Calculated properties

WC predicts that Re substituting for Mg in wurtzite-derived Mg₂PN₃ (substituted fraction x = 1/16) (remark: doubtful: differences from other cells or methods may come from unequal k-meshes, smearings or other settings) has a largest spin moment on one atom of 1.972 μB.